Computed values

With GGA-PBEsol, we obtain for Zn substituting for Cu (7-fold site) in Cu3Se2 (space group Cm) (1 in 18) a near-Fermi-level density of states (DOS, window half-width ≈ 0.4 eV) of 0.534 states/eV per atom.
Calculations on a (010)-oriented film of AuCuSn2 (about 11 Å thick ({0001} on the underlying hexagonal axes), with Pb for the outermost Sn) with GGA-PBE yield a work function φ of 4.1 eV.
With GGA-PBEsol, we obtain for tetragonal Mn2CdSi(110) surface (space group P4/mmm, tetragonal) (3.9 Å film) a work function φ of 4.4 eV.
With HSE06@PBE, we obtain for rhombohedral AlB6N7 (space group R3, rhombohedral) a computed largest energy gap near the Fermi level of 5.240 eV and a computed energy gap between occupied and unoccupied states of 5.240 eV.
Calculations on hexagonal TiTaSi2 (space group P-6m2, hexagonal) with PET-OMAD-S (machine-learned potential) yield a formation energy from the elements of -0.5 eV/atom.
With GGA-PBEsol, we obtain for orthorhombic AlIn5Ga2N6As2 (space group Imm2, orthorhombic) a mass per unit volume of 6.169 g cm⁻³, a mean distance to the closest neighbouring atom of 2.080 Å, a cell length a of 7.117 Å, a lattice constant b of 7.175 Å, a c-axis lattice parameter of 10.27 Å and a mean nearest-neighbour (NN) distance of indium for a coordination number of 3 of 2.214 Å.
Calculations on orthorhombic CoPtNi (space group Imm2, orthorhombic) with EAM (force field) yield a bulk elastic modulus of 205 GPa.
With PET-OMat-S (machine-learned potential), we obtain for Hf_Zr in monoclinic zirconium disilicide (space group C2/c, monoclinic) (1 in 10) an energy of substitution of 0.3 eV.
Calculations on monoclinic Zn4TeS2Se (space group Pm, monoclinic) with r²SCAN (remark: doubtful: it includes the strain energy of another functional's geometry) yield a ΔE_mix vs. Amm2 Zn4S3Se and Amm2 Zn4Te3Se of 43.92 meV per atom.
Calculations on a neutral F interstitial in SnO2 (space group P42/nmc) (24-atom cell, Sn-rich) with r²SCAN yield an E_form of 1.3 eV.
With rVV10, we obtain for S_Ge[0] (site 2 of 3) in monoclinic SnGe3SSe3 (space group Pm, monoclinic) (32-atom cell, from the pure elements) an E_form of 1.5 eV.
With PBEsol+D3(BJ), we obtain for the (10-10) surface of CdAl (space group R-3m) (6.0 Å film) a computed E_gap of 0.0 eV.
Calculations on h-BN-type magnesium oxide with GGA-PBE yield a formation energy from the elements of -2.7 eV/atom. In the lab, MgO (Fm-3m) shows a formation enthalpy of -601.23 kJ/mol (298 K, combustion calorimetry).
With LDA, we obtain for a nanosheet of Mo3Se2STe3 (remark: doubtful) an ionization potential of 5.0 eV.
With LDA, we obtain for As substituting for Ge (next to 1 Si and 3 Sn) in Si2GeSn (space group P3m1) (1 in 8) a cell length a of 4.039 Å, a c-axis lattice parameter of 13.29 Å, a doped-site bond distance d_avg, averaged over the 4 nearest neighbours of 2.557 Å and a change in cell volume per atom of 0.097 %.
With revPBE, we obtain for C54 titanium digermanide(100) surface (space group Fddd, orthorhombic) (6.2 Å film) (remark: doubtful: it includes the strain energy of another functional's geometry) a γ_surf of 1.4 J/m2.
With LDA, we obtain for a nanosheet of monoclinic VPtSSe3 (space group Pm, monoclinic) (2 layers) (remark: doubtful) a work function φ of 4.9 eV.
Calculations on P substituting for N in δ′-Ti2N (space group I41/amd) (1 in 10) with GGA-PBE yield a near-Fermi-level density of states (DOS, window half-width ≈ 0.4 eV) of 0.536 states/eV per atom.
Calculations on rock-salt zirconium carbide with GGA-PBEsol yield a near-Fermi-level density of states (DOS, window half-width ≈ 0.4 eV) of 0.159 states/eV per atom.
Calculations on orthorhombic TiCrO4(100) surface (space group Cmmm, orthorhombic) (6.4 Å film) with GGA-PBEsol yield a γ_surf of 0.6 J/m2.
With MACE-MPA-0+D3(BJ) (machine-learned potential), we obtain for monoclinic La2CdSnO6 (space group P21/c, monoclinic) a bulk elastic modulus of 130 GPa.
With HSE06@PBE, we obtain for monoclinic InAlP2(010) surface (space group Cm, monoclinic) (8.0 Å film) an electron affinity χ of 3.4 eV.
Calculations on rhombohedral BaSrF4 (space group R-3m, rhombohedral) with GGA-PBEsol yield a computed direct gap Eg,dir of 6.767 eV.
With PBE+D3(BJ), we obtain for Bi_Te in vulcanite copper monotelluride (12.5% Bi) a near-Fermi-level density of states (DOS, window half-width ≈ 0.4 eV) of 0.386 states/eV per atom.
With GGA-PBEsol, we obtain for rhombohedral RuNiGe4(11-20) surface (space group R-3m, rhombohedral) (6.1 Å film) a work function φ of 4.6 eV.
Calculations on a sheet of LiAuI4 (space group P21/c) (1 layer) with HSE06@PBE yield a computed E_gap of 1.5 eV.
Calculations on a neutral N interstitial in ScAlN2 (space group P4/mmm) (32-atom cell) with r²SCAN yield a net spin magnetic moment per cell of 1 μ_B and a highest spin moment of any atom of 0.161 μ_B.
Calculations on tetragonal KCuMnS2(100) surface (space group I-4m2, tetragonal) (7.8 Å film) with MACE-MPA-0 (machine-learned potential) yield a γ_surf of 0.4 J/m2.
Calculations on V_Hf[0] in cubic Hf3TiN4 (space group Pm-3m, cubic) (32-atom cell, from the pure elements) with PET-OMat-S (machine-learned potential) yield an E_form of 2.6 eV.
With PBE+D3(BJ), we obtain for orthorhombic NaLiBaCa5N2 (space group Amm2, orthorhombic) a near-Fermi-level density of states (DOS, window half-width ≈ 0.4 eV) of 0.602 states/eV per atom.
With GGA-PBEsol, we obtain for monoclinic Sn2GeSiO8 (space group Pm, monoclinic) a low-frequency dielectric constant of 14.
Calculations on tetragonal niobium phosphide(110) surface (space group I41md, tetragonal) (8.2 Å film) with LDA yield a mean distance to the closest neighbouring atom of 2.448 Å, a slab thickness between the outermost nuclei of 7.099 Å and a shortest interatomic distance d_min of 2.369 Å.